3C-SiC, substitutional vanadium on the Si site, 3C polytype, charge -1, spin 1, about Td symmetry, nucleus: Si with 4 C at 1.85 to 1.90 Å, 3.09 Å from the atom with the most spin, mean of 12 alike by r2SCAN on HSE06 geometries → spin density integrated over the atom's Voronoi cell 0.011 electrons